DFT results

At the r²SCAN level, orthorhombic BiAlO4 (Cmmm, No. 65) (remark: with most of the surface rearranged) shows an elongation of the Wulff shape of 1, an equilibrium crystal shape (ECS) flatness of 1, a Wulff area fraction of the main facet family of 27 %, a surface energy weighted by Wulff facet area fractions of 0.908 J m⁻², an energy of formation for a particle 5 nanometres in size of -1.758 eV per atom and a particle sphericity from the Wulff construction of 0.94.

At the HSE06 level, Mg2NbN3 (C2/m) shows a calculated lowest direct bandgap of 2.23 eV, a density of 4.92 g/cc and an energy above the lowest-energy combination of other phases of 18 meV per atom.

According to r²SCAN, hexagonal GdMg2Cu9 (P63/mmc, No. 194) has a density of 7.52 g/cc, an energy above the lowest-energy combination of other phases of -12 meV per atom, a cohesive energy (E_coh) of 3.70 eV per atom and a DOS(EF) of 0.40 per eV per atom.

According to r²SCAN, the cubic Ca6SnO8(100) surface (Fm-3m, No. 225) has a surface energy of 0.80 J m⁻².

According to r2SCAN, against HSE06's band edges, Sb on Se's site in Zn8Se7S (F-43m) has an acceptor level position above Ev of 1.19 eV and a deepest defect level measured from the nearest band edge of 1.19 eV.

At the HSE06 level, rhombohedral Sr7ZnAl12O24Se2 (R3m, No. 160) shows a magnetic moment per atom of 0.00 μB per atom.

According to r²SCAN, cubic Ti6PtSb (Pm-3, No. 200) has a K0 of 142 GPa.

At the r2SCAN+rVV10 level, orthorhombic Ca2Pd2Bi (Immm, No. 71) shows a calculated VBM–CBM gap of 0.00 eV.

At the PBEsol level, cubic Sc6In2N (Fm-3m, No. 225) shows a density of 4.83 g/cc, an energy above the lowest-energy combination of other phases of 20 meV per atom and a DOS(EF) of 0.84 per eV per atom.

According to r²SCAN, the monoclinic Ag3Sn4Se8(110) surface (C2/m, No. 12) has a surface energy of 0.28 J m⁻².

According to r²SCAN, the rhombohedral Y3MnCo8(0001) surface (R-3m, No. 166) has a workfunction of 2.96 eV.

According to r²SCAN, tetragonal LuScIr2 (P4/mmm, No. 123) has a K0 of 170 GPa.

At the rev-vdW-DF2 level, hexagonal DyHCl2 (P63/mmc, No. 194) shows a density of 5.03 g/cc and an energy above the lowest-energy combination of other phases of -39 meV per atom.

At the r²SCAN level, monoclinic Ni2VTe3 (P21/m, No. 11) shows a shear elastic modulus of 15 GPa and an E-modulus of 37 GPa.

According to r2SCAN+rVV10, yavapaiite-type BaGe(PO4)2 has a shear elastic modulus of 56 GPa and an E-modulus of 138 GPa.

According to r²SCAN, trigonal LuMgCuAs2 (P3m1, No. 156) has a K0 of 71 GPa.

According to HSE06, hexagonal La3CdAlS7 (P63, No. 173) has a calculated lowest direct bandgap of 3.44 eV, a calculated Eg^SOC of 3.33 eV, a density of 4.62 g/cc and an energy above the lowest-energy combination of other phases of 24 meV per atom.

According to r²SCAN, the tetragonal LiBa2ScO4(001) surface (P4/mmm, No. 123) (remark: may be polar) has a surface energy of 1.06 J m⁻².

At the PBEsol level, orthorhombic Hf3SiC (Cmcm, No. 63) shows a density of 11.88 g/cc, an energy above the lowest-energy combination of other phases of 30 meV per atom and a DOS(EF) of 0.53 per eV per atom.

At the r²SCAN level, triclinic TiSn4O10 (P-1, No. 2) shows a density of 6.42 g/cc, an energy above the lowest-energy combination of other phases of 21 meV per atom and a cohesive energy (E_coh) of 5.18 eV per atom.

According to r²SCAN, the (121) surface of YNiO3 (Pnma) has a workfunction of 5.91 eV.

At the r2SCAN with spin-orbit coupling level, monoclinic ordered Bi2Te1.5Se1.5 (Cm, No. 8) shows a r2SCAN+SOC band gap of 0.18 eV.

At the PBE0 level, rhombohedral PbGeF6 (R-3, No. 148) shows an atomic volume of 17.4 Å³ per atom.

At the r²SCAN level, rhombohedral dichromium triselenide shows a K0 of 62 GPa.